Formula & Symmetry & Case & Method & Computed direct band gap [eV] \\
\hline
Rb2MgIBr3 & Immm & at 4.5 GPa & optB86b-vdW & 4.163 \\